DFT results

At the HSE06 level, B on Ga's site next to Ca on Ga's site in wurtzite GaN [P63mc] (net spin 2 μB at charge +1 and 1 μB at charge 0) (remark: the same atoms are lower as another defect; such energies were too low in their lab check) shows a vertical emission energy if radiative (electron capture at charge +1) of 2.53 eV and a vertical photoionization energy (hole release from charge +1) of 0.68 eV. At the DD-PBE0 on HSE06 geometries level, oxygen-site chlorine neighboring aluminum-site lanthanum ($\mathrm{Cl_{O}}$–$\mathrm{La_{Al}}$) in alpha-Al$_{2}$O$_{3}$ (charge 0, spin 1/2, about C1 symmetry, nucleus: La with 8 O at 2.16 to 2.81 Å and 1 Cl at 2.61 Å, part of the defect and with the most spin) (remark: this charge is never the stable one) shows a net spin on the atom (in its Voronoi cell) of 0.310 electrons. According to LAK ΔSCF on r2SCAN geometries, a Ga atom (neighbours O at 1.87, 1.88 and 1.89 Å; H at 1.55 Å; nearest metal Zn at 2.80 Å; 1.55 Å from the defect) at an O vacancy holding one H (charge +1; as H on metal; the missing O was bonded to 1 In and 2 Ga; nearest metals Ga at 1.6 Å, Ga at 2.8 Å, In at 2.8 Å, In at 2.9 Å and Zn at 3.2 Å) in In-Ga-Zn oxide (amorphous, 1:2:1 metal atomic ratio) (remark: not checked against measurements; a learned potential made the glass; without the cell's charged background, about 0.2 eV higher per unit of positive charge) has a core-level Ga 2p binding-energy shift (relative to its element's mean in the defect-free film) of -0.06 eV. At the HSE06 level, tantalum-site erbium ($\mathrm{Er_{Ta}}$) in anosovite-type Ta$_{3}$N$_{5}$ (on the 4c site with 6 N neighbours at a mean 2.08 Å) (remark: this charge state isn't settled) shows a distance from the Er atom to its nearest neighbour, N (charge +4) of 2.22 Å, a displacement of the Er atom from the lattice site (charge +4) of 2.37 Å, a distance from the Er atom to its nearest neighbour, N (charge +3) of 2.18 Å, a displacement of the Er atom from the lattice site (charge +3) of 0.19 Å, a distance from the Er atom to its nearest neighbour, N (charge +2) of 2.27 Å and a displacement of the Er atom from the lattice site (charge +2) of 0.25 Å. At the RPBE level, TiSi2 [P6222] (C40 structure, in shear on (0001) along [-12-10], other stresses relaxed) (remark: past the first instability in r2SCAN) shows a true shear stress (at 26.7% shear strain) of 15.1 GPa, a true shear stress (at 28% shear strain) of 15.0 GPa, a true shear stress (at 28.9% shear strain) of 14.7 GPa, a true shear stress (at 29.8% shear strain) of 14.3 GPa and a true shear stress (at 31.5% shear strain) of 13.7 GPa. At the LC-ωPBE-D3(BJ)/SMD//B3LYP-D4 level, aqueous-phase Si–N bond cleavage by H2O in the silicon nitride model cluster SiF$_{3}$-N(SiH$_{3}$)$_{2}$ (6 further explicit waters, in pure water, associative path) (remark: this method missed its lab check) shows a Gibbs energy of the fourth transition state relative to the separated reactants (Si-N breaks, 25 °C) of 12.4 kJ/mol and a Gibbs energy of the product complex relative to the separated reactants (25 °C) of -25.3 kJ/mol. According to BEEF-vdW on rescaled rev-vdW-DF2 geometries, Co_Ru in Ru(10-11) (site depth 2.3 Å) (remark: the same calculation in rev-vdW-DF2 missed its lab check on pure metals; its moment differs between functionals, so its structure may too; a lower magnetic state may have been missed; reference state: a lower magnetic state may have been missed) has a segregation energy (from the like site 4.4 Å deep, negative if this site is favored) of 0.06 eV. According to HSE06 on r2SCAN+rVV10 geometries, Ca-doped rocksalt ZnS with 25% of the cation sites substituted (stress-free, one quasi-random Zn36Ca12S48 cell) (remark: the same calculation in r2SCAN+rVV10 missed its lab check) has an energy relative to the wurtzite phase of 290.3 meV per formula unit. At the RPBE on rescaled r2SCAN geometries level, the In-Mn pair (In on Ag's site and Mn on Ag's site) in Ag [Fm-3m] (108-site supercell, 5.05 Å apart, on lattice sites 5.03 Å apart, sharing 2 host neighbours) (remark: the same calculation in r2SCAN missed its lab check on indium's pairs in Cu and Ag) shows a binding energy (positive if they attract) of 0.015 eV. At the HSE06 level, F on O's site next to Sn on Zn's site in wurtzite ZnO [P63mc] (in its lowest form at each charge) (remark: the pair may not be bound; its two charges lie on unlike sites or axes; not checked against measurements) shows a transition level above the valence band top at a hydrostatic volume change of -1.5% (+3/+1) of 1.427 eV, a transition level above the valence band top at a hydrostatic volume change of +1.5% (+3/+1) of 1.583 eV, a transition level above the valence band top at -2% biaxial strain in the (001) plane (+3/+1) of 1.350 eV, a transition level above the valence band top at +2% biaxial strain in the (001) plane (+3/+1) of 1.662 eV, a transition level above the valence band top at -1% strain under uniaxial stress along [100] in the most favourable orientation (+3/+1) of 1.455 eV and a transition level above the valence band top at +1% strain under uniaxial stress along [100] in the most favourable orientation (+3/+1) of 1.505 eV. At the optB88-vdW//rev-vdW-DF2 level, atomic Rh adsorbed on Rh(111) precovered with 11.9 Zn per nm² (1.01 nm² cell) (remark: the same calculation in rev-vdW-DF2 missed its lab check on clean surfaces) shows a formation energy (against Rh(s)) of 0.20 eV and a change in adsorption energy from the clean surface (positive if weaker) of -1.28 eV. According to PBEsol on HSE06 geometries, arsenic-site nitrogen neighboring gallium-site tin ($\mathrm{N_{As}}$–$\mathrm{Sn_{Ga}}$) in GaAs (charge 0, spin 1/2, about C3v symmetry, nucleus: Sn with 1 N at 2.37 Å and 3 As at 2.67 to 2.68 Å, part of the defect, 2.37 Å from the atom with the most spin) (remark: a mean over unlike nuclei or directions; the isotropic part lacks core polarization) has an isotropic ¹¹⁹Sn hyperfine coupling a of -6650 MHz and an axial ¹¹⁹Sn hyperfine coupling b (A∥ = a + 2b) of -28.0 MHz.